Calculated properties

With PBEsol, we obtain for ordered Mg₀.₅Zn₀.₅SiN₂ [No. 4] an electron effective mass m* of 0.35 mₑ. Calculations on M-TaYO₄ [No. 15] with PBE yield a minimum Ta–neighbor distance d_min of 1.873 angstrom.